Within HSE, NiCs2Br5 in I4mm, No. 107 is found to have a harmonic average of the effective mass of holes over crystal directions of 1.285 mₑ and a largest atomic spin magnetic moment of 1.139 Bohr magnetons.
Within LDA, AlGaIn2O6 in R-3, No. 148 is found to have a harmonic average of the effective mass of holes over crystal directions of 1.450 mₑ.
A sheet of CoS2O6F2 in P-3 (2 layers) was studied in HISS, where its harmonic average of the effective mass of holes over crystal directions equals 3.257 mₑ and its largest atomic spin magnetic moment equals 2.749 Bohr magnetons.
NaFrS in Cmcm, No. 63 was studied in r²SCAN (remark: doubtful), where its harmonic average of the effective mass of holes over crystal directions equals 1.240 mₑ.
Within r2SCAN+D3(BJ), Sb4S2SeTe3 in Cm, No. 8 is found to have a harmonic average of the effective mass of holes over crystal directions of 0.274 mₑ.
SrNa2SeS in C2/m was studied in GGA-PBEsol, where its harmonic average of the effective mass of holes over crystal directions equals 0.767 mₑ and its ΔE_mix vs. P-3m1 SrNa2S2 and P-3m1 SrNa2Se2 equals 6.414 meV per atom.
Sn2SiSeS3 in Cm, No. 8 was studied in GGA-PBEsol (remark: doubtful), where its harmonic average of the effective mass of holes over crystal directions equals 0.291 mₑ.
VCu3SeS3 in R3m, No. 160 was studied in GGA-PBEsol, where its harmonic average of the effective mass of holes over crystal directions equals 0.628 mₑ and its ΔE_mix vs. P-43m Cu3VSe4 and P-43m Cu3VS4 equals -2.589 meV per atom.